DFT results

HSE06 gives the (10-10) surface of ScIrGa (P-62m) (18.2 Å film) a work function of 3.41 eV. optB86b-vdW gives a MgHfSn₂(101̄0) slab (R3̄m) (d_slab = 5.7 Å) a work function of 3.96 eV. PBEsol predicts that the (11-20) surface of Ir3Ni (P-6m2) (5.4 Å film) has a work function of 5.05 eV. WC predicts that a Sr₂MgZn(112̄0) slab (R3m) (d_slab = 4.7 Å) has a work function of 1.62 eV. vdW-DF-cx predicts that a rutile-type chromium dioxide(100) slab (d_slab = 8.8 Å) has a work function of 5.98 eV. HSE06 predicts that a (110) slab of TiMo₂ (thickness: approx. 11 Å) has a work function of 4.59 eV. TM predicts that a SrMg₂AuGa(100) slab (I4mm) (d_slab = 6.6 Å) has a work function of 3.30 eV. PBEsol predicts that a Mg₅Rh₆Cu(001) slab (Immm) (d_slab = 6.5 Å) has a work function of 4.45 eV. optB88-vdW predicts that a (001) slab of La₂Rh₂Zn (approximately 12 Å thick, indexed in the ordered unit cell, with Cu on the outermost Rh sites) has a work function of 3.21 eV. r²SCAN+rVV10+SOC predicts that a PtAu₄Cu₅(110) slab (P4/mmm) (d_slab = 7.9 Å) has a work function of 5.07 eV. PBEsol+SOC gives a cerium diphosphide(010) slab (P2₁/c) (d_slab = 6.2 Å) a work function of 3.41 eV. HSE06 gives a Sc₅ZrRu₆(001) slab (Immm) (d_slab = 13.5 Å) a work function of 4.00 eV. r2SCAN predicts that a BaRu₂BP(100) slab (I4mm) (d_slab = 8.0 Å) has a work function of 3.71 eV. PBEsol gives a W₆Fe₇ mu phase(101̄1) slab (d_slab = 8.0 Å) a work function of 4.51 eV. r2SCAN gives a Mg₄La₅Al(110) slab (P4/mmm) (d_slab = 8.2 Å) a work function of 3.24 eV. r2SCAN predicts that a FePt₄Pd₄(110) slab (I4/mmm) (d_slab = 17.4 Å) has a work function of 5.09 eV.